According to r2SCAN+rVV10, the reaction Si-H + CH3OH → Si-OCH3 + H2 of one molecule with one Si-H bond in hydrogenated amorphous silicon carbide (a-SiC:H, 42 at.% H, Si₄₀C₄₄H₆₀ cell) (at one 1.5 Å bond picked for a low transition state and for a low product, with the attacked Si bonded to 1 H and 3 C, and the leaving H to 1 Si, at the transition state) (remark: the glass is a bond-switching model) has a Bader charge of the attacked Si of 2.76 e, a Bader charge of the leaving H of -0.54 e, a Bader charge of the molecule's O of -1.26 e and a Bader charge of the transferred H of 0.47 e.